formula; space group; theory; theoretical band gap [eV]
TaNbCo3Ga; P-6m2; DFT (r2SCAN); 0.00